Computed values

| formula | system | theory | remark | result |
|---|---|---|---|---|
| 1L-MoS₂ after S → F exchange of 5.7 S per nm² | 1.40 nm² slab cell | r2SCAN+rVV10 | a rebuilt layer, which a real surface needn't reach | valence band maximum of the slab relative to vacuum -5.75 eV; LUMO energy of the slab with respect to the vacuum level -5.36 eV |
| amorphous oxide with a metal composition of In:Ga:Zn = 2:1:1 | O atom (bonded to 1 In and 2 Ga; 3.66 Å from the defect) at an O vacancy holding one H (charge -1; as H on metal; the missing O was bonded to 1 In, 1 Ga and 1 Zn; nearest metals In at 2.2 Å, In at 2.6 Å, Ga at 3.3 Å, Zn at 3.6 Å and Ga at 3.8 Å) | r2SCAN | not checked against measurements; a learned potential made the glass; it may ionize in a larger cell; metals trap two of the electrons, and in HSE06 such forms are almost never as stable as charge +1; includes a lasting rearrangement of the glass; without the cell's charged background, about 0.2 eV higher per unit of positive charge; with the core hole its sign may differ | initial-state ΔBE(O 1s) vs. the O mean in the defect-free film -0.17 eV; defect-induced initial-state shift in the O 1s binding energy of the same atom -0.03 eV |
| Sn-doped t-Hf₀.₅Zr₀.₅O₂ (P42/nmc, 6.25% Sn on cation sites) | coherent with the (111) plane of the polar phase at 0% biaxial strain, in its own most stable orientation, one SQS supercell (Hf₁₅Zr₁₅Sn₂O₆₄) | r2SCAN+rVV10 | - | volume per cation site 33.47 Å^3; (σxx + σyy)/2 with z along the plane normal, tensile positive 0.0 GPa |
| α-cristobalite SiO₂(101) with 4.9 Q³ silanols/nm² | C atom (in a molecule with no bond to the surface; bonded to 3 H and C) of intact adsorbed EtOH, coverage 0.61 × 10¹⁴ cm⁻² | PBEsol ΔSCF on r2SCAN+rVV10 geometries | its lab check passed, but had no case like this | C 1s binding energy (referenced to the vacuum level of the adsorbate-free surface, calibrated to one measured line) 290.90 eV |
| aqueous cleavage of the Al-N bond of [Al(OH)3-NH2]⁻ (a cluster model of AlN in an alkali) by H2O2 (keeping its O-O bond) | microsolvated by 3 extra waters, 1 mol/L etchant, metal binds the entering ligand first | ωB97M-V/SMD//B3LYP-D4 | this method missed its lab check; the metal has fewer neighbors than in many solids, so may react far more easily than its film; the metal may hold too few waters; ωB97M-V's barriers on metals are below measured ones | gas-phase electronic component of the free-energy barrier at 25 °C 128.0 kJ/mol; contribution of implicit solvation to the free energy of activation at 25 °C -77.0 kJ/mol; ΔZPE term of the free-energy barrier ΔG‡ at 25 °C -6.1 kJ/mol; thermal enthalpy contribution to the Gibbs free energy of activation at 25 °C 0.2 kJ/mol; -TΔS term in the Gibbs free energy barrier at 25 °C -2.4 kJ/mol |
| antiferroelectric PbZrO₃ | erbium-for-zirconium substitution (Er_{Zr}) | r2SCAN | this charge state isn't settled | QTAIM charge of the Er atom with the defect in the +1 charge state 2.20 e; QTAIM charge of the Er atom with the defect in the -1 charge state 2.18 e |
| splitting of surface-bound Ta(CH₃)₃Cl into surface-bound Ta(CH₃)₂Cl and CH₃ on the nitrogen-terminated (101̄1) face of the epsilon phase of TaN | - | optB88-vdW//rev-vdW-DF2 | the same calculation in rev-vdW-DF2 missed its lab check | activation energy from the adsorbed reactant 0.51 eV |
| XeF₂ on 4H-SiC(0001) terminated by one H atom per surface Si atom | 1.02 intact molecules per nm² | r2SCAN+rVV10 | at best metastable, as a reacted form is lower in r2SCAN+rVV10 | Bader charge on the adsorbate (net, positive for electron loss) -0.02 e; vacuum level shift upon adsorption 0.00 eV |
| isolated neutral Pd–Ir diatomic system | energies in the center-of-mass system, collision at zero impact parameter, lowest state found | scalar-relativistic MP2 | not checked against measurements; lacks spin-orbit coupling, which matters here | r_min(E = 1 eV) 1.885 Å; r_min(E = 3 eV) 1.802 Å; r_min(E = 10 eV) 1.636 Å; r_min(E = 30 eV) 1.440 Å; r_min(E = 100 eV) 1.194 Å |
| gaseous Zr(OMe) | name: methoxozirconium | binary-encounter-Bethe (BEB) theory on Hartree-Fock orbitals with an ωB97M-V threshold | not checked against measurements; Hartree-Fock's electronic state may differ from DFT's | total electron impact ionisation cross-section at 50 eV 10.2 Å²; total electron impact ionisation cross-section at 70 eV 10.2 Å²; total electron impact ionisation cross-section at 100 eV 9.65 Å²; total electron impact ionisation cross-section at 200 eV 7.45 Å²; total electron impact ionisation cross-section at 500 eV 4.34 Å²; total electron impact ionisation cross-section at 1000 eV 2.62 Å² |
| gas-phase reaction SnH3(OH) → SnH2 + H2O | - | r2SCAN-D4//PBE0-D3(BJ) | not checked against measurements | one-step enthalpic barrier at 298 K 183.3 kJ/mol |
| amorphous MoO3 with 4.1 OH per nm² (a model of molybdenum's native oxide) | reaction Ru(chd)(CO)3 → Ru(chd)(CO)2* + CO (Ru(chd)(CO)3 = tricarbonyl(1,3-cyclohexadiene)ruthenium), 1.46 nm² cell, gas at 10 Pa | transition-state theory on optB88-vdW//r2SCAN+rVV10 | r2SCAN+rVV10 missed its lab check on sticking probabilities; an electron probably moves on adsorption; from a constrained structure, not a true saddle; one patch of a glass that a learned potential made; with estimated vibrations | Arrhenius Ea of the reaction from the adsorbed state at 250 °C 0.90 eV; log10 of the forward rate constant from the adsorbed state (s⁻¹) at 250 °C 3.9 |